First-principles data

Formula & Space group & Theory & Result \\
\hline
In3Pt2(10-10) & No. 164 & r2SCAN & surface energy per unit area 0.98 J/m² \\
InCa3As3 & No. 62 & r2SCAN+rVV10 & volume per atom 25.6 A^3/atom \\
Al2Au2La & No. 129 & r2SCAN & E_form -0.83 eV per atom \\
CuPt4 & No. 87 & r2SCAN & E_form -0.09 eV per atom \\
Sc6AsSe5 & No. 12 & r2SCAN+rVV10 & density 5.06 g/cm^3; decomposition energy ΔEd (compound minus competing phases) 13 meV per atom; cohesive energy of the solid 5.32 eV per atom; electronic density of states at the Fermi level N(EF) 0.49 per eV per atom \\
Ti6Re2Os3Hg5 & P-4m2 & r2SCAN+rVV10 & volume per atom 17.7 A^3/atom \\
GaNi2Si2 & No. 139 & r2SCAN & density 6.59 g/cm^3; decomposition energy ΔEd (compound minus competing phases) 286 meV per atom; cohesive energy of the solid 4.43 eV per atom; electronic density of states at the Fermi level N(EF) 0.34 per eV per atom \\
Ga2MgS4 & No. 15 & HSE06 & calculated Eg 3.22 eV \\